Formula  Symmetry  Case  Method  Calculated band gap [eV]
RhCaSi(100) slab  No. 129  6.1-Å-thick slab  HISS  0.0